Simulation summary

r²SCAN molecular dynamics predicts that the recoil ejection of GeF from the surface of F-modified Ge(100) (1.6 F atoms/nm² added to the clean p(2×2) buckled-dimer surface) (individual trajectory after a 5.713 eV surface-normal kick toward the vacuum on GeF as a whole, linked to the slab by 3 Ge–Ge bonds, its Ge located 1.68 Å below the uppermost atom, 1.28 nm² cell at 0 K) has an atomic-sphere magnetic moment of the GeF group at t = 176.94 fs of 0.26 μ_B and an atomic-sphere magnetic moment of the GeF group at t = 225.97 fs of 0.33 μ_B.

DFT-r2SCAN predicts that Ni solute at the Σ13(431)[-111] symmetric tilt grain boundary of fcc Cu (substitutional at Cu site, 1.02 solute atoms/nm²) (remark: the solute's site lies off the boundary plane) has a shortest nickel-copper distance of 2.42 Å, a net atomic charge of the Ni solute from Bader analysis of -0.09 e and a grain boundary expansion relative to the clean boundary, measured along the boundary normal of -0.02 Å.